Calculated properties

Ba2YZn6 (space group P6/mmm) was studied in r²SCAN, where its interband imaginary permittivity ε″ at 3 eV equals 6.4 and its interband imaginary permittivity ε″ at 5 eV equals 4.2.
Within r²SCAN, ErMgSn (space group I4/mmm) is found to have an interband imaginary permittivity ε″ at 0.5 eV of 29, an interband imaginary permittivity ε″ at 0.75 eV of 27, an interband imaginary permittivity ε″ at 1 eV of 23, an interband imaginary permittivity ε″ at 1.25 eV of 20, an interband imaginary permittivity ε″ at 1.5 eV of 18 and an interband imaginary permittivity ε″ at 2 eV of 16.
TaNbBeB (space group Amm2) was studied in r²SCAN, where its interband imaginary permittivity ε″ at 0.5 eV equals 43, its interband imaginary permittivity ε″ at 0.75 eV equals 19, its interband imaginary permittivity ε″ at 1 eV equals 15, its interband imaginary permittivity ε″ at 1.25 eV equals 18, its interband imaginary permittivity ε″ at 1.5 eV equals 19 and its interband imaginary permittivity ε″ at 2 eV equals 20.
Within r²SCAN, La2RhPdP2O2 (space group P-4m2) is found to have an interband imaginary permittivity ε″ at 3 eV of 7.7 and an interband imaginary permittivity ε″ at 5 eV of 5.0.